Calculations on Ti<sub>6</sub>ZnN<sub>4</sub>(010) surface [Cmcm] (2 Ti termination above Zn) with r2SCAN yield a γ<sub>surf</sub> of 2.6 J m⁻².